{"formula": "BiSbSTe2", "sg": "No. 160", "case": "(0001)-plane biaxial strain: +2%, cell clamped out of plane", "xc": "PBE+D3(BJ)", "reciprocal of the direction-averaged inverse hole effective mass [m_e]": 0.252, "strain energy per atom [meV/atom]": 7.413, "mean biaxial stress (tension positive) [GPa]": 1.954}